RPBE run on ordered Cd₀.₈Hg₀.₂Te (100) [I4̄, No. 82], 20.5 Å thin film (remark: doubtful: it includes the strain energy of another functional's geometry) finished: surface energy per unit area = 0.38 J/m²
r2SCAN meta-GGA run on Li₂NbAsO₆ [R3, No. 146], Nb-site W, 1/4 substitution finished: highest spin magnetic moment among all atomic sites = 0.562 μ_B
DFT (PBE) run on BiSbAs₂O₁₀ [P1̄, No. 2] finished: unit cell dimension a = 5.534 angstrom, b-axis length = 5.751 angstrom, lattice parameter c = 7.379 angstrom, density = 5.147 g/cc, average nearest-neighbor distance = 1.800 angstrom, As–neighbour distance averaged over the 4 closest atoms = 1.727 angstrom
DFT (PBEsol) run on Ga₂AlPAs₂ (010) [Cm, No. 8], 4.0 Å thin film finished: surface energy per unit area = 0.64 J/m²
DFT (PBEsol) run on TaWSi₄ (tantalum tungsten silicide) [Cmmm, No. 65], (010) facet, 15.9 Å thin film finished: surface energy per unit area = 2.49 J/m²
DFT-LDA run on A-type Y2O3 [P-3m1], (0001) surface, 5.8 Å film finished: computed band gap = 3.86 eV; vs observed: bulk Y2O3 (cubic, Ia-3): band gap 5.6 eV
DFT (PBEsol) run on ordered CsCl₀.₂Br₀.₈ (100) [I4/m, No. 87], 16.9 Å thin film finished: surface energy per unit area = 0.13 J/m²
DFT-LDA run on quartz (SiO₂) [P3₂21, No. 154], (0001) facet, 5.5 Å thin film finished: ionization energy = 8.26 eV; vs observed: SiO2 (amorphous): ionisation energy 9.4 eV